Relaxed structures from a DFT study of one impact of a neutral 35 eV Ar atom on initially bare Si(100), with buckled dimers (p(2×2)), after adding 13.5 F per nm²; incident along the normal, on a line that passes 0.72 Å from F 1.0 Å above the top and 1.81 Å from Si 0.2 Å below the top

They can include metastable forms, forms that only their symmetry keeps from distorting, and reference structures, such as a clean host or a free molecule. Many lattices were held, and may come from another functional. Learned potentials proposed many of the starting structures, and made any amorphous part.

A slab after an impact (30 F, 32 H and 111 Si atoms), relaxed in r2SCAN with the first 64 atoms held:
173
Lattice="10.8715 10.8715 0 -10.8715 10.8715 0 0 0 24.9" pbc="T T F"
H -1.903 3.509 2
H 3.515 3.532 2.007
H -0.791 4.621 2
H 4.622 4.638 2.007
H -4.622 6.233 2.007
H 0.791 6.251 2
H -3.515 7.339 2.007
H 1.903 7.362 2
H -7.338 8.945 2
H 3.533 8.945 2
H -1.92 8.968 2.007
H 8.951 8.968 2.007
H -6.227 10.056 2
H -0.814 10.074 2.007
H 4.644 10.056 2
H 10.057 10.074 2.007
H -10.057 11.669 2.007
H -4.644 11.687 2
H 0.814 11.669 2.007
H 6.227 11.687 2
H -8.951 12.775 2.007
H -3.533 12.798 2
H 1.92 12.775 2.007
H 7.338 12.798 2
H -1.903 14.381 2
H 3.515 14.404 2.007
H -0.791 15.492 2
H 4.621 15.51 2.007
H -4.622 17.105 2.007
H 0.791 17.123 2
H -3.515 18.211 2.007
H 1.903 18.234 2
Si 0 0 2.928
Si -2.718 2.718 2.928
Si 2.718 2.718 2.928
Si -5.436 5.436 2.928
Si 0 5.436 2.928
Si 5.436 5.436 2.928
Si -8.154 8.154 2.928
Si -2.718 8.154 2.928
Si 2.718 8.154 2.928
Si 8.154 8.154 2.928
Si -5.436 10.872 2.928
Si 0 10.872 2.928
Si 5.436 10.872 2.928
Si -2.718 13.589 2.928
Si 2.718 13.589 2.928
Si 0 16.307 2.928
Si -1.359 1.359 4.287
Si -4.077 4.077 4.287
Si 1.359 4.077 4.287
Si -6.795 6.795 4.287
Si -1.359 6.795 4.287
Si 4.077 6.795 4.287
Si -9.513 9.513 4.287
Si -4.077 9.513 4.287
Si 1.359 9.513 4.287
Si 6.795 9.513 4.287
Si -6.795 12.231 4.287
Si -1.359 12.231 4.287
Si 4.077 12.231 4.287
Si -4.077 14.948 4.287
Si 1.359 14.948 4.287
Si -1.359 17.666 4.287
Si 2.712 5.437 5.63
Si 0.008 8.143 5.555
Si 5.438 8.15 5.648
Si -5.476 8.177 5.638
Si -2.757 10.908 5.649
Si 8.149 10.878 5.633
Si -5.387 13.537 5.605
Si -0.013 13.6 5.635
Si 5.455 13.567 5.583
Si 2.712 16.318 5.623
Si 0.009 19.02 5.556
Si -0.012 2.747 5.653
Si -2.724 5.44 5.692
Si -8.167 10.892 5.674
Si 2.739 10.867 5.694
Si -2.709 16.294 5.699
Si 1.316 6.829 6.939
Si -1.319 9.497 6.856
Si -6.736 14.932 6.88
Si 4.105 14.915 6.89
Si 1.304 17.678 6.93
Si -1.307 20.371 6.881
Si 1.349 1.427 7.025
Si -4.128 6.829 7.006
Si 6.789 6.822 7.037
Si -6.847 9.484 7.036
Si 6.768 12.244 6.986
Si 1.334 12.259 6.997
Si -1.331 4.096 7.088
Si 4.118 9.478 7.072
Si -4.214 12.124 7.065
Si -1.352 14.886 7.08
Si -2.692 8.203 8.244
Si 2.784 2.812 8.302
Si -0.004 10.813 8.264
Si 10.833 10.875 8.274
Si 2.754 13.631 8.292
Si -5.459 16.258 8.318
Si 0.074 16.301 8.346
Si 5.365 16.284 8.3
Si -2.615 19.056 8.282
Si 0.03 5.531 8.427
Si 2.688 8.088 8.351
Si 5.507 10.854 8.425
Si -2.758 13.468 8.362
Si 8.149 13.558 8.379
Si 2.585 19.005 8.36
Si -5.585 10.591 8.674
Si -3.46 10.084 9.39
Si -1.751 11.679 9.549
Si 3.572 17.212 9.535
Si 1.907 4.614 9.567
Si 3.627 6.3 9.565
Si 7.421 9.978 9.559
Si 9.089 11.757 9.574
Si 4.023 12.22 9.643
Si 1.919 15.426 9.565
Si 1.298 9.445 9.68
Si -6.82 12.286 9.691
Si -4.085 14.894 9.659
Si 6.726 14.929 9.692
Si -1.272 17.682 9.678
Si 1.212 20.397 9.715
Si -1.37 7 9.757
F -6.133 9.408 9.88
F 1.178 1.562 10.708
Si -8.562 11.266 10.836
Si -2.956 16.555 10.805
Si -2.923 5.655 10.858
F 6.799 6.852 10.906
Si 2.434 11.054 10.893
Si 5.465 13.421 10.982
Si -5.446 13.595 11.029
Si -0.464 8.76 11.081
F -3.505 9.761 11.082
Si -0.464 19.398 11.06
F -4.609 6.975 11.266
F 4.868 8.688 11.262
F 1.255 12.096 11.268
F -0.444 14.225 11.291
F -0.409 3.677 11.494
Si -6.267 6.928 11.544
F 6.458 12.27 11.496
Si 4.085 7.339 11.595
Si 0.892 15.032 11.598
Si 1.091 4.205 11.691
Si 8.293 9.593 11.698
Si -1.768 10.722 11.762
F -4.496 12.639 11.892
Si 9.225 11.685 11.972
F -6.299 14.485 12.05
F 0.413 16.457 12.1
F 2.73 7.825 12.256
F -6.624 8.28 12.262
F 3.017 10.6 12.298
F 4.823 14.08 12.273
F -2.579 16.161 12.298
F -2.727 5.446 12.413
F -8.287 11.007 12.379
F 0.937 5.578 12.461
F 0.007 8.136 12.484
F 0.248 19.023 12.455
F -0.215 0.646 12.661
F 1.873 3.247 12.665
F 4.866 6.529 12.696
F 8.582 12.915 12.748
F 4.494 16.686 12.656
F 1.644 14.377 12.818
F 7.629 8.695 12.85
